Simulation summary

According to DFT-PBEsol, the (110) surface of ZrPbO4 (I41md) (4.9 Å film) has an E_surf of 1.0 J/m^2.